Simulation summary

Crystal & Space group & Theory & net magnetization [μB/atom] \\
\hline
NiSO4 & Pnma & r²SCAN+U & 0.00 \\
Sr4Al3Si & Pmm2 & r2SCAN meta-GGA & 0.06 \\
rhombohedral CuCo$_{3}$S$_{8}$ & R$\bar{3}$, rhombohedral & r2SCAN meta-GGA & 0.17 \\
tetragonal ZrAu$_{5}$Zn$_{4}$ & P4/mmm, tetragonal & r2SCAN meta-GGA & 0.00 \\
tetragonal ordered Ba$_{0.5}$Sr$_{2.5}$Zn$_{2}$ & P4/mmm, tetragonal & r2SCAN meta-GGA & 0.03 \\
EuTl2Sn & Cmcm & r2SCAN meta-GGA & 0.00 \\
cubic Ba$_{2}$NiTeO$_{6}$ & Fm$\bar{3}$m, cubic & r²SCAN+U & 0.00 \\
Gd2UO6 & Immm & r2SCAN meta-GGA & 0.00 \\
monoclinic Na$_{3}$VF$_{6}$ & P2$_{1}$/c, monoclinic & r²SCAN+U & 0.20 \\
orthorhombic Li$_{2}$MnSnS$_{4}$ & Pna2$_{1}$, orthorhombic & r2SCAN meta-GGA & 0.00 \\
monoclinic NiMn$_{2}$N$_{2}$ & C2/m, monoclinic & r2SCAN meta-GGA & 0.00 \\
cubic Cs$_{2}$MnF$_{6}$ & Fm$\bar{3}$m, cubic & r²SCAN+U & 0.33 \\
triclinic C$_{28}$H$_{40}$Cl$_{4}$N$_{2}$Nb & P1, triclinic & r²SCAN+rVV10 & 0.01 \\
C10H14CuN2O7S2 & P-1 & r²SCAN+rVV10 & 0.00 \\
Sr2FeHfO6 & Fm-3m & r²SCAN+U & 0.00 \\
hexagonal VCo$_{7}$ & P$\bar{6}$m2, hexagonal & r2SCAN meta-GGA & 1.12 \\
trigonal KMgMnBr$_{6}$ & P$\bar{3}$1c, trigonal & r²SCAN+U+rVV10 & 0.44 \\
Y6CoIn2 & Imm2 & r2SCAN meta-GGA & 0.22 \\
K2PbMnI6 & R-3 & r²SCAN+U+rVV10 & 0.00 \\
Ba8PdGa2 & C2/m & r2SCAN meta-GGA & 0.00 \\
rhombohedral AgNpCl$_{6}$ & R$\bar{3}$, rhombohedral & r²SCAN+rVV10 & 0.25 \\
orthorhombic LaFe$_{2}$In & Pmma, orthorhombic & r2SCAN meta-GGA & 1.09 \\
orthorhombic Sc$_{6}$FeCo$_{5}$ & Immm, orthorhombic & r2SCAN meta-GGA & 0.00 \\
monoclinic Ag$_{3}$TcBr$_{6}$Cl$_{2}$ & C2/m, monoclinic & r²SCAN+rVV10 & 0.00 \\
tetragonal Tl$_{2}$CrBr$_{4}$ & I4/mmm, tetragonal & r²SCAN+U+rVV10 & 0.57 \\
rhombohedral Li$_{4}$PaNp$_{3}$S$_{8}$ & R$\bar{3}$m, rhombohedral & r2SCAN meta-GGA & 0.88 \\
La5CuIn4 & P4/mmm & r2SCAN meta-GGA & 0.03 \\
orthorhombic YV$_{2}$Fe$_{5}$Co$_{5}$ & Imm2, orthorhombic & r2SCAN meta-GGA & 1.31 \\
triclinic Li$_{2}$Fe(CO$_{3}$)(PO$_{4}$) & P$\bar{1}$, triclinic & r²SCAN+U & 0.00 \\
Na3Mn2PuO6 & C2/m & r²SCAN+U & 0.00 \\
tetragonal MgFeGe & P4/nmm, tetragonal & r2SCAN meta-GGA & 0.84 \\
trigonal NaCoScCl$_{6}$ & P$\bar{3}$1c, trigonal & r²SCAN+U & 0.33 \\